Computed values

1. fluorinated wurtzite ZnO(10-10) (F coverage 11.9 nm⁻²), surface Zn atom (bonded to 3 O and 2 F; 1.4 Å below the adsorbate-free surface's top heavy atom) beside intact adsorbed EtSH, θ = 0.75 nm⁻²: HSE06 ΔSCF on r2SCAN+rVV10 geometries (remark: its lab check passed, but had no case like this; the surface is metastable, as it has a lower form; its calibration, in a metal, may not carry over; a bond of the surface opens) EB(Zn 2p3/2) (adsorbate-free surface E_vac = 0, calibrated to one experimental line) 1028.26 eV